At the r²SCAN level, TiFe14Al in No. 65 shows a states at the Fermi level per eV per atom of its element (Ti 3d) of 0.33, a states at the Fermi level per eV per atom of its element (Fe 3d) of 0.46 and a states at the Fermi level per eV per atom of its element (Al 3p) of 0.31. At the r2SCAN+rVV10 level, VSe2 in No. 11 shows a states at the Fermi level per eV per atom of its element (V 3d) of 0.58 and a states at the Fermi level per eV per atom of its element (Se 4p) of 0.13. At the r²SCAN level, SrCaSbF2 in No. 107 shows a states at the Fermi level per eV per atom of its element (Sr 4d) of 0.067, a states at the Fermi level per eV per atom of its element (Ca 3d) of 0.060, a states at the Fermi level per eV per atom of its element (Sb 5s) of 0.017, a states at the Fermi level per eV per atom of its element (Sb 5p) of 0.54 and a states at the Fermi level per eV per atom of its element (F 2p) of 0.002. At the r²SCAN level, Ti6RuSb2 in No. 189 shows a states at the Fermi level per eV per atom of its element (Ti 3d) of 0.99, a states at the Fermi level per eV per atom of its element (Ru 4d) of 0.54, a states at the Fermi level per eV per atom of its element (Sb 5s) of 0.005 and a states at the Fermi level per eV per atom of its element (Sb 5p) of 0.062. At the r²SCAN level, CaFeIn5 in No. 123 shows a states at the Fermi level per eV per atom of its element (Ca 3d) of 0.31, a states at the Fermi level per eV per atom of its element (Fe 3d) of 1.08, a states at the Fermi level per eV per atom of its element (In 5s) of 0.071 and a states at the Fermi level per eV per atom of its element (In 5p) of 0.27. According to r²SCAN, NbMnSi in No. 189 has a states at the Fermi level per eV per atom of its element (Nb 4d) of 0.69, a states at the Fermi level per eV per atom of its element (Mn 3d) of 0.77 and a states at the Fermi level per eV per atom of its element (Si 3p) of 0.12. According to r²SCAN, Pd2AgAl8 in No. 12 has a states at the Fermi level per eV per atom of its element (Pd 4d) of 0.096, a states at the Fermi level per eV per atom of its element (Ag 4d) of 0.061 and a states at the Fermi level per eV per atom of its element (Al 3p) of 0.16. According to r²SCAN, Ni2CuAl in No. 225 has a states at the Fermi level per eV per atom of its element (Ni 3d) of 0.64, a states at the Fermi level per eV per atom of its element (Cu 3d) of 0.12 and a states at the Fermi level per eV per atom of its element (Al 3p) of 0.38. According to r²SCAN, Pd6Ag2S in No. 225 has a states at the Fermi level per eV per atom of its element (Pd 4d) of 0.28, a states at the Fermi level per eV per atom of its element (Ag 4d) of 0.024 and a states at the Fermi level per eV per atom of its element (S 3p) of 0.40. At the r²SCAN level, Ag4Zn2Al5 in No. 12 shows a states at the Fermi level per eV per atom of its element (Ag 4d) of 0.039, a states at the Fermi level per eV per atom of its element (Zn 3d) of 0.006 and a states at the Fermi level per eV per atom of its element (Al 3p) of 0.21. At the r²SCAN level, CaLaAg4 in F-43m shows a states at the Fermi level per eV per atom of its element (Ca 3d) of 0.45, a states at the Fermi level per eV per atom of its element (La 5d) of 1.33, a states at the Fermi level per eV per atom of its element (La 4f) of 0.17 and a states at the Fermi level per eV per atom of its element (Ag 4d) of 0.059. At the r²SCAN level, Sc2FeRu3 in No. 166 shows a states at the Fermi level per eV per atom of its element (Sc 3d) of 0.33, a states at the Fermi level per eV per atom of its element (Fe 3d) of 0.50 and a states at the Fermi level per eV per atom of its element (Ru 4d) of 0.86. According to r²SCAN, Fe4Ir in No. 87 has a states at the Fermi level per eV per atom of its element (Fe 3d) of 0.37 and a states at the Fermi level per eV per atom of its element (Ir 5d) of 0.37. According to r²SCAN, Hf4ZrMnSb2 in No. 140 has a states at the Fermi level per eV per atom of its element (Hf 5d) of 0.79, a states at the Fermi level per eV per atom of its element (Zr 4d) of 1.06, a states at the Fermi level per eV per atom of its element (Mn 3d) of 0.62, a states at the Fermi level per eV per atom of its element (Sb 5s) of 0.015 and a states at the Fermi level per eV per atom of its element (Sb 5p) of 0.094. At the r²SCAN level, Ti5NbRu6 in No. 71 shows a states at the Fermi level per eV per atom of its element (Ti 3d) of 0.30, a states at the Fermi level per eV per atom of its element (Nb 4d) of 0.36 and a states at the Fermi level per eV per atom of its element (Ru 4d) of 0.14. According to r²SCAN, CuZnP in No. 156 has a states at the Fermi level per eV per atom of its element (Cu 3d) of 0.093, a states at the Fermi level per eV per atom of its element (Zn 3d) of 0.003 and a states at the Fermi level per eV per atom of its element (P 3p) of 0.17. At the r²SCAN level, NbCoRh2 in P4/mmm shows a states at the Fermi level per eV per atom of its element (Nb 4d) of 0.25, a states at the Fermi level per eV per atom of its element (Co 3d) of 0.62 and a states at the Fermi level per eV per atom of its element (Rh 4d) of 0.24. According to r²SCAN, Ba2MgGa4Al3 in No. 115 has a states at the Fermi level per eV per atom of its element (Ba 5d) of 0.28, a states at the Fermi level per eV per atom of its element (Ga 4s) of 0.054, a states at the Fermi level per eV per atom of its element (Ga 4p) of 0.41 and a states at the Fermi level per eV per atom of its element (Al 3p) of 0.17. According to r²SCAN, ScZrIrPt in No. 216 has a states at the Fermi level per eV per atom of its element (Sc 3d) of 0.48, a states at the Fermi level per eV per atom of its element (Zr 4d) of 0.82, a states at the Fermi level per eV per atom of its element (Ir 5d) of 0.51 and a states at the Fermi level per eV per atom of its element (Pt 5d) of 0.38. At the r²SCAN level, Mn2RuRh9 in No. 123 shows a states at the Fermi level per eV per atom of its element (Mn 3d) of 0.51, a states at the Fermi level per eV per atom of its element (Ru 4d) of 1.33 and a states at the Fermi level per eV per atom of its element (Rh 4d) of 0.96. At the r²SCAN level, YPd5Au2 in I4/mmm shows a states at the Fermi level per eV per atom of its element (Y 4d) of 0.24, a states at the Fermi level per eV per atom of its element (Pd 4d) of 0.29 and a states at the Fermi level per eV per atom of its element (Au 5d) of 0.13. At the r²SCAN level, Mg2Pd4Cu3 in No. 12 shows a states at the Fermi level per eV per atom of its element (Pd 4d) of 0.18 and a states at the Fermi level per eV per atom of its element (Cu 3d) of 0.093. At the r²SCAN level, Sr2IrN2 in No. 139 shows a states at the Fermi level per eV per atom of its element (Sr 4d) of 0.25, a states at the Fermi level per eV per atom of its element (Ir 5d) of 0.97 and a states at the Fermi level per eV per atom of its element (N 2p) of 0.40. At the r²SCAN level, hcp Co shows a states at the Fermi level per eV per atom of its element (Co 3d) of 0.69.